Calculated properties

interphase-boundary diffusion of W along coincidence-matched Ru(0001)/N-terminated TiN(111), matched at 16:13 surface cells, rotated by 13.9°, TiN strained by 0.3% and 0.3% by RPBE (remark: the same calculation in r2SCAN missed its lab check; an idealized interface) -> substitutional W energy relative to the most stable W site there 0.00 eV, energy of the W_Ru–V_Ru pair relative to the most stable W state there 0.66 eV